Benchmark for K5As4 (C2/m)

### Formation energy
| source | value | notes |
|---|---|---|
| measured | -452.7 kJ/mol, or -0.5213 eV/atom | formation enthalpy, 298 K |
| PBEsol | -0.428 eV/atom | calculated |
| r2SCAN | -0.585 eV/atom | calculated |
| r2SCAN+rVV10 | -0.586 eV/atom | calculated |